Formula  Functional  Mass per unit volume [g/cc]  Energy relative to competing phases [meV atom⁻¹]  Atomization energy per atom [eV per atom]  Fermi-level density of states [per eV per atom]
C15 HfCo2  r²SCAN  12.03  22  5.55  0.43